{"formula": "VMn", "sg": "Pm-3m", "xc": "DFT-r2SCAN", "B_0 [GPa]": 89}
{"formula": "LiP2Se6Y", "sg": "R3", "xc": "r2SCAN+D4", "density ρ [g/cm3]": 4.13, "energy relative to competing phases [meV atom⁻¹]": -22}
{"formula": "Al4NiY", "sg": "Cmcm", "xc": "derived from the RPA on formation and cohesion (on PBEsol's orbitals)", "negative of the RPA specific enthalpy of formation [kJ/g]": 1.293}
{"formula": "CaF6Re", "sg": "R-3", "xc": "DFT-r2SCAN", "heat of formation [eV per atom]": -3.06}
{"formula": "Br4IKrNb", "sg": "P-1", "xc": "r2SCAN+rVV10", "B_0 [GPa]": 10}
{"formula": "NiPdF4", "sg": "P-421m", "xc": "DFT-r2SCAN", "volume [Å3/atom]": 12.5}
{"formula": "P4RuSi4", "sg": "Cc", "xc": "DFT-HSE06", "theoretical min. direct gap [eV]": 1.92}
{"formula": "FeGeSc", "sg": "P-62m", "xc": "DFT-r2SCAN", "B_0 [GPa]": 111}
{"formula": "Mn2CrF6", "sg": "C2/m", "case": "transition: Curie", "xc": "r2SCAN+U fit to orders", "Curie-Weiss temperature from energy mapping [K]": -27, "magnon bandwidth from energy mapping [meV]": 6, "magnon stiffness by total-energy mapping analysis [meV Å²]": 11}
{"formula": "F2MnNa3O3Rh", "sg": "P3m1", "xc": "r2SCAN+U", "magnetisation μ₀M with spins free to rotate [T]": 0.00, "net magnetisation per magnetic atom with non-collinear spins allowed [μB]": 0.00}
{"formula": "Cs2MnCrCl6", "sg": "I4/mmm", "xc": "r2SCAN+U+rVV10", "maximum local magnetic moment [μB]": 4.41, "μ_0M [T]": 0.00, "E(lowest non-FM order) − E(FM) [meV per magnetic atom]": -3}
{"formula": "Mo3V(110) surface", "sg": "Fm-3m", "xc": "DFT-r2SCAN", "work function [eV]": 4.59}